Simulation summary

formula, symmetry, functional, result
monoclinic MnFeCo4Ni8, Cm, PBEsol, formation energy 0.02 eV atom⁻¹
trigonal Zr3W3Al2C4, P3m1, r2SCAN, density of states within about 0.4 eV of the Fermi energy 0.404 states/eV per atom